r2SCAN+U+rVV10 predicts that KMn5Br12 (C2/m) has a plasma frequency ω_p of 0.34 eV, an rms Fermi velocity ⟨v_F²⟩^(1/2) of 0.68 ×10⁵ m/s, an electrical resistivity times electron MFP of 385 ×10⁻¹⁶ Ω m², a min. plasma freq. of 0.12 eV, a largest intraband plasma frequency of 0.41 eV and a resistivity–mean free path product along the best axis of 269 ×10⁻¹⁶ Ω m². r2SCAN predicts that BaLaCo4As4 (P4/mmm) has a plasma frequency ω_p of 3.31 eV, an rms Fermi velocity ⟨v_F²⟩^(1/2) of 3.74 ×10⁵ m/s, an electrical resistivity times electron MFP of 17.8 ×10⁻¹⁶ Ω m², a min. plasma freq. of 1.70 eV, a largest intraband plasma frequency of 3.88 eV and a resistivity–mean free path product along the best axis of 13.4 ×10⁻¹⁶ Ω m².